- MoSi$_2$ (space group I4/mmm, #139), diffusion of interstitial Cr: optB86b-vdW on r²SCAN geometries (remark: not checked against measurements; may not be converged with the cell's size) solution energy at the highest saddle (against bulk Cr) 6.59 eV